Computed values

Ca2Zn3GaGe4 (P-4m2) / optPBE-vdW / density of electronic states g(E) within roughly 0.4 eV on either side of the Fermi level 0.236 states/eV per atom